DFT results

| Compound | Theory | Remark | Substitutional nitrogen energy relative to the most stable nitrogen state there [eV] | Energy of the N interstitial relative to the lowest-energy N configuration there [eV] |
|---|---|---|---|---|
| N diffusion within the Σ5 symmetric tilt grain boundary with (210) boundary plane and [001] tilt axis in fcc Rh | RPBE | the same calculation in r2SCAN missed its lab check | 0.40 | 0.00 |